Computed values

Formula, System, Method, Remark, Result
bare Rh(111), "ordered monolayer of the phosphonic acid C4H11O3P (R-PO(OH)2 → RPO3H* + ½ H2, R = butyl), 4.6 molecules per nm², 2 per cell", rev-vdW-DF2, -, number of gauche defects in the chains 0 per cell; mean count of surface attachment bonds 2 per molecule; bond length ⟨r(O_mol–Rh_surf)⟩ 2.12 Å
pristine α-Al₂O₃(11̄02), "ordered monolayer of the amine C10H6F17N (R-NH2 → RNH2*, R = 1H,1H,2H,2H-perfluorodecyl), Γ = 3.08 molecules nm⁻², 3/cell", rev-vdW-DF2, not checked against measurements, grafting energy per molecule from the vapour onto the ungrafted surface (favourable when negative) -2.42 eV; grafting energy per unit area from the vapour onto the ungrafted surface (negative = favourable) -7.5 eV/nm²
"amorphous mixed oxide of indium, gallium and zinc in the atomic proportions 5:1:6", "O atom (bonded to 1 In, 1 Ga and 2 Zn at 1.86 to 2.25 Å), no defects, quench #7", HSE06 on r²SCAN geometries, "such values missed their lab check; a learned potential made the glass; the sign means little, as η is near 1", ¹⁷O C_Q 3.86 MHz
"amorphous mixed oxide of indium, gallium and zinc in the atomic proportions 1:2:1", "Ga atom (bonded to 4 O; 3.87 Å from the defect) at interstitial H (charge -1; as H on metal; nearest metals Ga at 1.6 Å, Zn at 2.1 Å, In at 2.8 Å, Zn at 3.0 Å and Zn at 3.2 Å)", HSE06 on r²SCAN geometries, such values missed their lab check; a learned potential made the glass; usually not the lowest form at this charge, ⁷¹Ga quadrupolar coupling constant C_Q 20.9 MHz
GaN, "point defect Ru_Ga, charge +2, spin 1/2, about Cs symmetry, nucleus: Ga with 4 N at 1.93 to 2.03 Å, 3.26 Å from the atom with the most spin", DD-PBE0 on HSE06 geometries, the isotropic part lacks core polarization, ⁶⁹Ga isotropic hyperfine coupling 11.0 MHz; dipolar hyperfine coupling T(⁶⁹Ga) (A∥ = A_iso + 2T) 6.51 MHz
gaseous Rh(Me-amd)(CO)2, "name: dicarbonyl(N,N'-dimethylacetamidinato)rhodium", binary-encounter-Bethe (BEB) theory on G0W0 levels//ωB97X-D3(BJ), not checked against measurements, total electron-impact ionization cross section at 8 eV 0.0535 Å²; total electron-impact ionization cross section at 10 eV 0.906 Å²; total electron-impact ionization cross section at 12 eV 2.31 Å²; total electron-impact ionization cross section at 15 eV 4.77 Å²; total electron-impact ionization cross section at 20 eV 10.5 Å²; total electron-impact ionization cross section at 30 eV 19.1 Å²
Cl diffusion along the coincidence interface of Cu(111) with Ta-terminated trigonal Ta2N(0001), "13:9 surface unit cells, twist angle 13.9°, in-plane strain in Ta₂N of -1.2% and -1.2%", PBEsol, the same calculation in r2SCAN missed its lab check; an idealized interface, "Arrhenius activation energy for diffusion along [1̄01], including any point-defect formation term 1.86 eV; Arrhenius activation energy for diffusion along [12̄1], including any point-defect formation term 1.86 eV; minimum activation energy over directions, referenced to bulk diffusion 0.26 eV; minimum Qgb plus segregation energy, relative to lattice diffusion -0.59 eV"
cubic diamond (C), "Al_C–N_C center, charge -1, spin 1/2, about Cs symmetry, nucleus: Al with 1 N at 1.71 Å and 3 C at 1.78 to 1.80 Å, part of the defect, 2.64 Å from the atom with the most spin", HSE06, the isotropic part lacks core polarization, ²⁷Al isotropic hyperfine coupling constant -3.00 MHz; ²⁷Al anisotropic hyperfine constant b (A∥ = a + 2b) 0.76 MHz
"Si• dangling bond, back-bonded to O, O and Ge, near the SiO₂/Ge(001) interface", "1.1 Å into the amorphous SiO2 from interface 2, total charge 0, reaction: Si• + HCl → Si-Cl + H", r²SCAN+rVV10, one path at one site in one model; not checked against measurements, activation energy of the forward reaction 0.28 eV
Ga_As defect near the Al₂O₃-on-In₀.₅Ga₀.₅As(110) interface, "depth 3.1 Å into In₀.₅Ga₀.₅As from interface 1 (top In₀.₅Ga₀.₅As(110)/Al₂O₃ interface), bonded to 2 Ga and 2 In", TASK, one site in one model; a metastable level in HSE06; the same calculation in HSE06 missed its lab check, 0/-1 CTL relative to the In₀.₅Ga₀.₅As VBM 0.75 eV; -1/-2 CTL relative to the In₀.₅Ga₀.₅As VBM 0.70 eV
"a C dangling bond (backed by three Si, a C adatom over a second-layer C) with added SH near the interface of SiO2 on the polar faces of 4H-SiC", "0.4 Å into the amorphous SiO2 from interface 1, the Si face, (0001), of 4H-SiC against SiO2", HSE06, one site in one model; shallow levels aren't counted; a lower structure may be missing; the passivant also bonds to other atoms; the defect moves or rebonds away from this site; a nearby site is lower; a lower state of another sort isn't counted; its depth differs with its charge, favoured charge state with the Fermi energy at the 4H-SiC VBM 2 e; thermodynamically stable charge state with the Fermi level at the 4H-SiC CBM 0.00 e
Si-Si bond cleavage in SiF₃-SiH₂F (a cluster model of silicon) by HF₂⁻ in aqueous solution, "associative attack at 1 molar etchant, with 3 more water molecules included explicitly", ωB97M-V/C-PCM//B3LYP-D4, this method missed its lab check, "complexation free energy at 25 °C (reactant complex minus separated reactants) 33.9 kJ/mol; G_rel of the Si–O bond-forming, H-transfer transition state TS1 (25 °C, zero at separated reactants) 36.8 kJ/mol; Gibbs free energy of the first intermediate (adduct) relative to the separated reactants at 25 °C -10.2 kJ/mol; Gibbs energy of the second transition state relative to the separated reactants (Si-F forms, Si-O breaks and 3 H transfers, 25 °C) 19.7 kJ/mol; Gibbs free energy of the second intermediate (adduct) relative to the separated reactants at 25 °C -24.9 kJ/mol; G(TS3) − ΣG(isolated reactants) for Si–F bond making with H transfer at 25 °C -4.6 kJ/mol"